Simulation summary

Crystal, System, Method, Remark, log10(k_−1/s⁻¹) for the reverse step at 250 °C, log10 of the reactive sticking probability at 250 °C
amorphous HfO2 surface with an OH density of 6.7 nm⁻², "reaction C5H9O2* + H2O → tBuCOOH + OH* at a full inhibitor layer of pivalic acid (bound by tBuCOOH + OH* → C5H9O2* + H2O; 3.3 per nm²), 1.19 nm² cell, gas at 10 Pa", transition-state theory on rev-vdW-DF2//r²SCAN+rVV10, r2SCAN+rVV10 missed its lab check on layers' densities and losses; a higher saddle may lie on the way; one patch of a glass that a learned potential made, 11.0, -5.9